DFT results

formula; functional; remark; sum of migration energy along [001] and any defect formation energy [eV]; sum of migration energy along [1-20] and any defect formation energy [eV]; activation energy difference relative to bulk diffusion, along the easiest direction [eV]; ΔQ + E_seg for the direction of lowest activation energy, with ΔQ = Qgb − Q_bulk [eV]
Pt diffusion along the Σ5 (210)[001] symmetric tilt grain boundary in fcc Cu; PBEsol; the same calculation in r2SCAN missed its lab check; 1.27; 1.33; -1.15; -1.48